| Crystal | System | Theory | Remark | Result |
|---|---|---|---|---|
| atomic F adsorbed on Al/Rh-terminated RhAl(110) precovered with 6.9 Al(CH3) per nm² | 1.01 nm² cell | RPBE//rev-vdW-DF2 | the same calculation in rev-vdW-DF2 missed its lab check on clean surfaces; the surface itself rearranges; the layer rearranges into a higher form than its reference, and a lower one may exist | adsorption energy E_ads (negative = bound) -4.05 eV; adsorption energy difference from the bare surface (positive if weaker) 0.25 eV |
| Cl(ads) on NiSi(111) with Ni/Si termination and 5.2 I(ads) per nm² already present | lateral cell area: 1.16 nm² | optB88-vdW//rev-vdW-DF2 | the same calculation in rev-vdW-DF2 missed its lab check on clean surfaces; the layer rearranges into a higher form than its reference, and a lower one may exist | adsorption energy E_ads (negative = bound) -3.01 eV; adsorption energy difference from the bare surface (positive if weaker) 0.81 eV |
| HCOOH* on dmpd-precovered Ru(101̄5) (1.2 dmpd/nm²) | 1.69 nm² cell, dmpd: 2,4-dimethylpentadienyl | optB88-vdW//rev-vdW-DF2 | the same calculation in rev-vdW-DF2 missed its lab check on clean surfaces | adsorption energy E_ads (negative = bound) -1.32 eV |
| Ir(EtCp)(chd) adsorbed on Ir(111) precovered with 5.6 NH per nm² | 1.61 nm² cell, chd: 1,3-cyclohexadiene | RPBE//rev-vdW-DF2 | the same calculation in rev-vdW-DF2 missed its lab check on clean surfaces; the layer rearranges into a lower form than its reference; the search may have missed a lower arrangement of the layer | adsorption energy E_ads (negative = bound) 0.50 eV |
| SiH3N(CH3)2 adsorbed on Si-terminated tetragonal MoSi2(112) precovered with 3.6 (Cp) per nm² | lateral cell area: 1.65 nm² | RPBE//rev-vdW-DF2 | the same calculation in rev-vdW-DF2 missed its lab check on clean surfaces; the search may have missed a lower arrangement of the layer | adsorption energy E_ads (negative = bound) 0.36 eV |
| Co(CH₂CHCH₂)(CO)₃/Si-terminated CoSi₂(111) with an Co precoverage of 6.1 nm⁻² | lateral cell area: 1.49 nm² | r2SCAN+rVV10//rev-vdW-DF2 | the same calculation in rev-vdW-DF2 missed its lab check on clean surfaces; a bond is so stretched that an adsorbate may be little more than its pieces; may include the slab's own magnetism | adsorption energy E_ads (negative = bound) -2.99 eV |
| HI on Cp-precovered Mo(110) (2.3 Cp/nm²) | lateral cell area: 1.75 nm² | r2SCAN+rVV10//rev-vdW-DF2 | the same calculation in rev-vdW-DF2 missed its lab check on clean surfaces | adsorption energy E_ads (negative = bound) -0.97 eV |
| BCl3 adsorbed on fluorinated monoclinic ZrO2(001), with 7.5 bridging F per nm² | coverage 0.93 per nm², intact | HSE06-D3//r2SCAN+rVV10 | not checked against measurements; partly dissociated, with a bond stretched by over 18% | adsorption energy (negative if bound) -1.47 eV |
| RuH2(PF3)4 adsorbed on Al/Ru-terminated RuAl(110) | - | r2SCAN+rVV10//rev-vdW-DF2 | the same calculation in rev-vdW-DF2 missed its lab check; a pose with a barely broken bond is lower; some starts fell apart, so it may be short-lived; the slab's lower magnetic state isn't used | adsorption energy E_ads (negative = bound) -1.47 eV; formation energy w.r.t. Ru(s) + HF(g) + PH₃(g) + H₂(g) -10.24 eV |
| MoCl₅ adsorption on clean P4_2/mnm SnO₂(110) | molecular adsorbate, areal density 0.78 nm⁻² | HSE06-D3//r2SCAN+rVV10 | not checked against measurements; the gap nearly closes, so it's sensitive to the cell and method; depends on the slab's thickness; at best metastable, as a reacted form is lower in r2SCAN+rVV10 | adsorption energy (negative if bound) -2.37 eV |
| H2 adsorbed on Al/Ir-terminated IrAl(110) precovered with 4.9 I per nm² | 1.02 nm² cell | rev-vdW-DF2 | this method missed its lab check on clean surfaces; it may split as it lands | adsorption energy E_ads (negative = bound) -0.07 eV; adsorption energy difference from the bare surface (positive if weaker) -0.03 eV |
| H₂/Si-terminated Mo₃Si(110) with an O precoverage of 14.8 nm⁻² | lateral cell area: 1.35 nm² | RPBE//rev-vdW-DF2 | the same calculation in rev-vdW-DF2 missed its lab check on clean surfaces; the surface itself rearranges; the layer rearranges into a lower form than its reference | adsorption energy E_ads (negative = bound) 0.01 eV |